Simulation summary

1. gaseous SF3Cl⁺, doublet, in loosely held pieces, cation of: chlorotrifluorosulfur: ωB97X-D3(BJ) shortest S-F distance 1.509 Å, S-Cl distance 2.967 Å
2. gaseous SF3Br⁻, doublet, anion of: bromotrifluorosulfur: ωB97X-D3(BJ) shortest S-F distance (center to ligand) 1.600 Å, longest S-F distance (center to ligand) 1.726 Å, S-Br distance 2.755 Å, smallest Br-S-F angle 90 degrees, largest Br-S-F angle 95 degrees, smallest F-S-F angle 87 degrees
3. gaseous SF5Cl⁺, doublet, cation of: chloropentafluorosulfur: ωB97X-D3(BJ) shortest S-F distance (center to ligand) 1.500 Å, longest S-F distance (center to ligand) 1.537 Å, S-Cl distance 2.639 Å, smallest Cl-S-F angle 81 degrees, largest Cl-S-F angle 180 degrees, smallest F-S-F angle 89 degrees